First-principles data

At the r2SCAN level, the (21-32) twin boundary in hcp Os shows a shortest Os-Os distance of 2.49 Å.